{"formula": "SiSb", "sg": "P-6m2, No. 187", "xc": "WC", "density of states within about 0.2 eV of the Fermi level [states/eV per atom]": 0.500, "mean Fermi velocity [10⁵ m/s]": 12.79}
{"formula": "NaSb", "sg": "P4/mmm, No. 123", "case": "constrained to the NaBi lattice", "xc": "PBE", "density of states within about 0.2 eV of the Fermi level [states/eV per atom]": 0.369, "mean Fermi velocity [10⁵ m/s]": 10.75}
{"formula": "SnGe", "sg": "F-43m", "case": "+1.5% biaxial strain in the (001) plane", "xc": "RPBE", "density of states within about 0.2 eV of the Fermi level [states/eV per atom]": 0.073, "energy relative to the unstrained cell [meV/atom]": 2.979, "mean in-plane stress, positive in tension [GPa]": 1.004}
{"formula": "Ag2CuSn", "sg": "Pmm2, No. 25", "case": "under an applied pressure of 20 GPa", "xc": "PBEsol+SOC", "density of states within about 0.2 eV of the Fermi level [states/eV per atom]": 0.234}
{"formula": "AuO2", "sg": "Fmmm, No. 69", "case": "initial structure: Fmmm, form 1", "xc": "LDA", "density of states within about 0.2 eV of the Fermi level [states/eV per atom]": 0.806, "mean Fermi velocity [10⁵ m/s]": 2.396}
{"formula": "YNbSe2Te2", "sg": "P-6m2, No. 187", "case": "constrained to the InNbSe2Te2 lattice", "xc": "r2SCAN+D3(BJ)", "density of states within about 0.2 eV of the Fermi level [states/eV per atom]": 1.091}
{"formula": "Nb", "sg": "Im-3m, No. 229", "xc": "RPBE", "density of states within about 0.2 eV of the Fermi level [states/eV per atom]": 1.567, "mean Fermi velocity [10⁵ m/s]": 5.419, "shear modulus (Hill average) [GPa]": 27.21, "Young's modulus (Hill average) [GPa]": 77.40, "elastic constant C11 [GPa]": 236.7, "elastic constant C12 [GPa]": 130.1, "lab value": "shear modulus 37.5 GPa (bcc), Young's modulus 103 GPa (wire), C11 247 GPa (single crystal, 300 K), C12 134 GPa"}
{"formula": "Ir3Co3Al2", "sg": "P-6m2, No. 187", "xc": "vdW-DF2", "density of states within about 0.2 eV of the Fermi level [states/eV per atom]": 1.554, "spin polarisation near the Fermi level [%]": -44.04, "largest spin moment on one atom [μB]": 1.542}